Computed values

gas-phase dissociative ionization e⁻ + Ru(allyl)I(CO)3 → Ru(allyl)I(CO)2 + CO⁺ + 2 e⁻ / PBE0-D3(BJ)//ωB97X-D3(BJ) (remark: not checked against measurements) / thermodynamic energy threshold E_thr at 0 K 15.48 eV
gaseous TaF4(OtBu) / PBE0-D3(BJ) / dipole moment of the molecule, μ 4.73 D / HOMO energy level -9.62 eV / calculated E_LUMO − E_HOMO 8.15 eV / E_ZPVE 353.7 kJ mol⁻¹ / S⦵(298 K) 482 J/(mol K) / harmonic frequency of the strongest IR band 1056 cm-1
a-Ta₂O₅ with a surface OH coverage of 4.7 per nm², reaction MoOCl4 → MoOCl3* + Cl* (with one of the surface's O pulled off it and onto the Mo), 1.27 nm² cell / optB88-vdW//r2SCAN+rVV10 (remark: r2SCAN+rVV10 missed its lab check on barriers; a lower path may exist; one patch of a glass that a learned potential made; the slab has a lower form) / ETS relative to the separated reactants -1.25 eV
polar dissociation of an isolated TeOCl₂ molecule to TeOCl⁺ and Cl⁻ by electron impact / r2SCAN-D4//ωB97X-D3(BJ) (remark: not checked against measurements) / thermodynamic energy threshold E_thr at 0 K 8.27 eV